First-principles data

SrGa2Ge [Pnma] by r2SCAN → E_f -0.43 eV per atom
SrSn [Cmcm] by r2SCAN → E_f -0.80 eV per atom
ordered SrSe0.75S0.25 [P4/mmm] by r2SCAN+rVV10 → E_f -2.40 eV per atom
NiV2O6·4H2O [C2/c] by r2SCAN+U → E_f -1.52 eV per atom
ScNpZrO6 [P42nm] by r2SCAN → E_f -3.56 eV per atom
Au5La [P6/mmm] by r2SCAN → E_f -0.49 eV per atom
Ru2PrSi2 [I4/mmm] by r2SCAN → E_f -0.93 eV per atom
Ag2BaSbTe4 [I222] by r2SCAN+rVV10 → E_f -0.50 eV per atom